Al$_3$Ga$_2$In$_3$N$_8$ (Pm, monoclinic), C$_{N}$ (site 5 of 8), doped with 12.5% carbon
functional: r²SCAN
remark: doubtful
total spin moment per cell: 0.104 μB
highest spin moment of any atom: 0.058 μB

BiSbTe3 (P2/m)
functional: PBE+D3(BJ)
volume per atom: 32.6 Å3/atom